DFT results

| Compound | Functional | Remark | log10 of the forward rate constant in s⁻¹ at 200 °C | log10 of the forward rate constant in s⁻¹ at 300 °C | log10 of the forward rate constant in s⁻¹ at 400 °C | log10 of the reverse reaction rate per site in s⁻¹ at unit coverages and 300 °C |
|---|---|---|---|---|---|---|
| elementary step CH2C(C)C(CH2)O* + * → CH2CO* + CH2CC* on Ru(10-11) | harmonic transition-state theory on r²SCAN+rVV10//rev-vdW-DF2 | the same calculation in rev-vdW-DF2 missed its lab check on barriers | 6.2 | 7.6 | 8.5 | 4.5 |
| reaction MoHCp2* → MoCp2* + H* on Mo(321) | harmonic transition-state theory on rev-vdW-DF2 | this method missed its lab check on barriers | 12.5 | 12.5 | 12.6 | 10.3 |